- NaCu2 (space group Fd-3m), neutral Na vacancy, 48-atom cell, Cu-rich: LDA (remark: doubtful: it includes the strain energy of another functional's geometry) formation energy 2.20 eV